{"compound": "the gas-phase dissociative ionization e⁻ + AlH3(OH2) → AlH3⁺ + H2O + 2 e⁻", "method": "PBE0-D3(BJ)//ωB97X-D3(BJ)", "remark": "not checked against measurements", "minimum energy thermochemically required for the reaction at 0 K [eV]": 10.98}
{"compound": "free pair of neutral calcium and iridium atoms", "system": "lowest-energy state found, separate α and β spatial orbitals", "method": "scalar-relativistic r²SCAN", "expectation value of the total spin-squared operator S² at r = 0.3 Å": 0.88, "expectation value of the total spin-squared operator S² at r = 0.35 Å": 0.75, "expectation value of the total spin-squared operator S² at r = 0.4 Å": 0.75, "expectation value of the total spin-squared operator S² at r = 0.45 Å": 0.76, "expectation value of the total spin-squared operator S² at r = 0.5 Å": 0.75, "expectation value of the total spin-squared operator S² at r = 0.6 Å": 0.75}
{"compound": "*TaF2 → *TaF + *F on Al3Ta(110) (Al-terminated)", "method": "RPBE//rev-vdW-DF2", "remark": "this method puts whole depositions too far uphill", "energy change of the surface reaction, each species adsorbed on its own [eV]": 0.18}
{"compound": "diamond (C)", "system": "substitutional Sc dopant, lowest formation energy configuration for each q", "method": "DD-r²SCAN", "(0/-) level relative to the valence band maximum [eV]": 2.19, "dε(0/-1)/dP, referenced to the VBM [meV/GPa]": 5, "pressure coefficient of the (0/-1) transition level relative to the conduction band, as depth below the CBM [meV/GPa]": 1}
{"compound": "beta-Si3N4 (0001) with 6.0 OH and 6.0 NH groups per nm²", "system": "dicarbonyl(methylcyclopentadienyl)(nitrosyl)molybdenum adsorbed, lateral cell area: 1.50 nm²", "method": "transition-state theory on HSE06-D3(BJ)//r²SCAN+rVV10", "remark": "not checked against measurements; the slab has a lower form", "Arrhenius activation energy for molecular desorption (250 °C) [eV]": 0.71, "log10 of the first-order rate constant for molecular desorption in s⁻¹ at 150 °C": 9.4, "log10 of the first-order rate constant for molecular desorption in s⁻¹ at 250 °C": 11.0, "log10 of the first-order rate constant for molecular desorption in s⁻¹ at 350 °C": 12.1, "log10 of the first-order rate constant for molecular desorption in s⁻¹ at 450 °C": 12.8}
{"compound": "HfZrO4", "space_group": "Pc", "system": "interstitial O, polar orthorhombic phase, Hf and Zr in alternate (001) planes, charge +1, spin 1/2, about C1 symmetry, nucleus: O with 1 O at 1.31 Å, 2 Zr at 2.15 to 2.22 Å and 1 Hf at 2.86 Å, part of the defect, 1.31 Å from the atom with the most spin", "method": "HSE06", "remark": "this charge is never the stable one", "¹⁷O A_iso [MHz]": -32.0, "electron–nuclear dipolar coupling constant T for ¹⁷O (A∥ = A_iso + 2T) [MHz]": -66.6, "¹⁷O quadrupole coupling constant [MHz]": -14.4, "quadrupole asymmetry parameter": 0.68, "net unpaired spin inside the atomic Voronoi polyhedron [electrons]": 0.364, "PAW-sphere s spin population of the atom [electrons]": 0.006}
{"compound": "antipolar orthorhombic (Pbca) HfO2 with Cd on 6.25% of the cation sites and compensating vacancies on 3.12% of the O sites", "system": "stress-free, one quasi-random Hf30Cd2O62 cell", "method": "r²SCAN+rVV10", "volume per cation site [Å³]": 33.14}
{"compound": "the aqueous equilibrium [Ga(H2O)6]³⁺ + C6H4NO2⁻ ⇌ [Ga(C6H4NO2)(H2O)4]²⁺ + 2 H2O", "system": "ligand, in any protonation state: picolinate", "method": "ωB97M-V/C-PCM//B3LYP-D4 with no outer waters", "remark": "the same calculation in ωB97M-V/SMD missed its lab check", "base-10 logarithm of the binding constant K at 25 °C": 28.5}
{"compound": "Ni5Sb2", "space_group": "C2/m", "system": "relaxed using the r2SCAN functional, b the shortest axis and a the longest", "method": "r²SCAN", "⟨vF⟩ [×10⁵ m/s]": 3.78}
{"compound": "amorphous HfO2 on amorphous In3GaZn2O8", "system": "O atom (bonded to 1 Sn at 2.06 Å, 1 Zn at 2.22 Å and 2 In at 2.25 to 2.40 Å; bonded to the added Sn; 4.5 Å into the amorphous In3GaZn2O8 from the interface) at Sn on In's site with added H (charge +2; 4.4 Å into the amorphous In3GaZn2O8 from the interface) in a stack", "method": "r²SCAN ΔSCF on HSE06 geometries", "remark": "atoms' shifts narrowly missed their lab check; one small model of the interface", "change in the same atom's O 1s binding energy on introducing the defect [eV]": 0.67}
{"compound": "2,2,6,6-tetramethyl-3,5-heptanedione (enol) adsorbed on amorphous SiO2 with 4.1 Si-CH3 per nm²", "system": "coverage 0.34 per nm², intact", "method": "r²SCAN+rVV10", "remark": "one small patch, and a learned potential made the glass; at best metastable, as a reacted form is lower in r2SCAN+rVV10", "adsorbate charge state from Bader charge analysis (net charge, electron gain negative) [e]": 0.00, "VL shift upon adsorption [eV]": -0.21}
{"compound": "amorphous In-Ga oxide (In:Ga = 1:2)", "system": "O atom (bonded to 3 Ga; 2.51 Å from the defect) at interstitial H (charge +1; as a hydroxyl; nearest metals Ga at 2.4 Å, In at 2.5 Å, Ga at 2.6 Å, In at 2.7 Å and Ga at 2.8 Å)", "method": "r²SCAN", "remark": "such values missed their lab check; a learned potential made the glass", "C_Q (e²qQ/h) of ¹⁷O [MHz]": 6.49, "η (EFG)": 0.62}